Simulation summary

Task: estimate the r²SCAN + SOC result for AgGa5Te8 (space group P-42m, #111).
Answer: hole-band spin splitting 0.00 meV, spin-splitting parameter α of the valence band 0.28 eV Å, CB spin splitting 25 meV and conduction-band spin-splitting coefficient α 0.56 eV Å

Task: estimate the r2SCAN meta-GGA result for Zn7Al6 (space group R-3m, #166).
Answer: Drude plasma frequency 8.38 eV, rms electron group velocity at E_F 11.7 ×10⁵ m/s, bulk resistivity × electron mean free path 8.70 ×10⁻¹⁶ Ω m², min. plasma freq. 8.35 eV, highest plasma frequency ω_p in any direction 8.44 eV and best-axis ρλ 8.67 ×10⁻¹⁶ Ω m²

Task: estimate the r²SCAN+rVV10 shifted to the HSE06 gap result for ReBr3 (space group R-3m).
Answer: ordinary index n_o at 589 nm (E ⊥ c) 2.21 and n_c(589 nm) 2.91

Task: estimate the r²SCAN+rVV10 result for C8H10Br2MnN4O2 (space group C2/c, #15).
Answer: average volume of manganese atoms by Bader partitioning 11.3 Å^3, average volume of carbon atoms by Bader partitioning 9.0 Å^3, average volume of oxygen atoms by Bader partitioning 18.6 Å^3, average volume of nitrogen atoms by Bader partitioning 13.4 Å^3, average volume of hydrogen atoms by Bader partitioning 4.6 Å^3 and average volume of bromine atoms by Bader partitioning 39.8 Å^3

Q: What does r²SCAN+rVV10 give for Ba2InP2 (space group Cmc21)?
A: The volume per atom is 31.9 Å3/atom.

Task: estimate the r2SCAN meta-GGA result for Hf3AlO (space group Cmcm, #63).
Answer: resistivity–mean free path product along the worst axis 34.8 ×10⁻¹⁶ Ω m²

Q: What does r²SCAN + SOC give for KAg(NO3)2 (space group C2/c)?
A: The hole-band spin splitting is 0.00 meV, the spin-splitting parameter α of the valence band is 0.00 eV Å, the CB spin splitting is 0.00 meV and the conduction-band spin-splitting coefficient α is 0.00 eV Å.

Task: estimate the r2SCAN meta-GGA result for Sr3LaSi8 (space group P-4m2, #115).
Answer: reflectance at a wavelength of 450 nm 42 %, reflectance at a wavelength of 550 nm 46 %, reflectance at a wavelength of 633 nm 51 % and reflectance at a wavelength of 650 nm 52 %

Q: What does r2SCAN meta-GGA give for SrAuScS3 (space group P21/m, #11)?
A: The average volume of strontium atoms by Bader partitioning is 18.5 Å^3, the average volume of gold atoms by Bader partitioning is 20.9 Å^3, the average volume of scandium atoms by Bader partitioning is 10.2 Å^3 and the average volume of sulfur atoms by Bader partitioning is 27.3 Å^3.

Task: estimate the r²SCAN shifted to the HSE06 gap result for KFeTiS3 (space group Cmcm, #63).
Answer: calculated blueshift of the absorption onset from the bandgap 0.22 eV, threshold energy for direct absorption of 10 per micrometer 1.30 eV, direct absorption coefficient at 589 nm 45 per μm and η_max of an ideal 0.5 μm thick solar cell (direct transitions only) 26.1 %

Q: What does r²SCAN+rVV10 shifted to the HSE06 gap give for C6H16Br6N4O4Re (space group P-1)?
A: The principal index of refraction at λ = 589 nm with vibration direction 64° from c is 1.81, the principal index of refraction at λ = 589 nm with vibration direction 30° from c is 1.95 and the n (λ = 589 nm, E at 32° to b) is 2.10.

Task: estimate the r2SCAN meta-GGA result for Ca2YW2O8(AsO4) (space group I41/a).
Answer: As 4p electron count per atom (filled states) 1.2, DOS-weighted average of E − E_VBM over occupied As 4p states -4.50 eV, O 2p electron count per atom (filled states) 4.9 and DOS-weighted average of E − E_VBM over occupied O 2p states -2.12 eV

Task: estimate the r2SCAN meta-GGA result for Mg3In6Sn2 (space group P1, #1).
Answer: average volume of magnesium atoms by Bader partitioning 8.2 Å^3, average volume of indium atoms by Bader partitioning 31.2 Å^3 and average volume of tin atoms by Bader partitioning 33.0 Å^3

Task: estimate the r2SCAN meta-GGA result for ZrNbNi6 (space group P-6m2, #187).
Answer: interband ε_2 at 3 eV 19 and interband ε_2 at 5 eV 8.4

Q: What does r²SCAN + SOC give for K3NbO(PO4)2 (space group P21/c, #14)?
A: The hole-band spin splitting is 0.00 meV, the spin-splitting parameter α of the valence band is 0.00 eV Å, the CB spin splitting is 0.00 meV and the conduction-band spin-splitting coefficient α is 0.00 eV Å.

Task: estimate the r2SCAN meta-GGA result for Ba6RhPd2Au (space group R3, #146).
Answer: net spin moment with SOC 0.55 μB per formula unit